Q: What does r²SCAN on r²SCAN+rVV10 geometries give for a substrate-free Hf0.5Zr0.5O2 film with a thickness of 6 cation layers, cut parallel to the (111) plane of the polar Pca21 crystal (polar axis c, Hf and Zr in alternate planes, with 1 × (OH⁻ added on the positive face and H⁺ added on the negative face), doped with 2 Gd for Hf and 1 O vacancy per 45 Å² cell, dopants in the outermost cation layer at the polarization's positive face) (remark: the same calculation in r2SCAN+rVV10 missed its lab check; includes a lasting rearrangement of the host; the doped film is only metastable with the dopants in the middle)?
A: The dopant segregation energy relative to the middle of the slab (negative = favorable) is -1.157 eV per Gd.